First-principles data

Calculations on substitutional N at the O site in amorphous InGaZnO$_{4}$ quenched at 270 K/ps (at an O site originally bonded to Zn at 1.89 Å, Zn at 1.95 Å, Zn at 2.10 Å, In at 2.17 Å) with HSE (remark: a learned potential made the glass; not checked against measurements, and a related check on crystals missed; a single hole may be bound too weakly; one site in one model) yield a transition level below conduction band (+1/0) of 0.77 eV, a transition level below conduction band (0/-1) of 1.22 eV, a transition level above valence band (+1/0) of 1.64 eV and a transition level above valence band (0/-1) of 1.20 eV.